| Compound | Space group | Case | Functional | Remark | Result | measured |
|---|---|---|---|---|---|---|
| Ti2SiCrC4 | P3m1 | on the lattice of Ti2SiMoC4 | DFT-PBEsol | - | net magnetic moment 0.2 μB/atom | - |
| ordered KPt2Se0.5S2.5 | Cm, No. 8 | in the unit cell of Rb2Pt4SeS5 | evGW0@r2SCAN | - | theoretical band gap 2.3 eV | - |
| C52H46O4 | P-1, No. 2 | - | rVV10 | doubtful: the cell isn't fully relaxed | formation energy -0.1 eV/atom | - |
| RbMgCrI6 | P312, No. 149 | - | DFT-r2SCAN | - | net magnetic moment 0.3 μB/atom | - |
| Sc3AlO6 | R3 | - | DFT-PBEsol | - | onset of strong absorption (10 per μm) 4.540 eV; reflectance at 589 nm 14.45 %; refractive index at 589 nm 2.226; extinction coefficient at 589 nm 0.000; refractive index at 193 nm 2.374; extinction coefficient at 193 nm 1.035 | - |
| α-Mg2P2O7 | P21/c | - | DFT-r2SCAN | - | static dielectric constant 7 | static permittivity = 6.1 (α, ceramic, microwave frequency) |
| Ag6HgGa | P4/mmm, No. 123 | - | DFT-HSE06 | - | lowest optical phonon at the zone centre (negative if imaginary) 59.03 cm⁻¹ | - |
| Na4Y2ScInSe8 | C2/m, No. 12 | - | DFT-PBEsol | - | theoretical smallest direct gap 0.438 eV | - |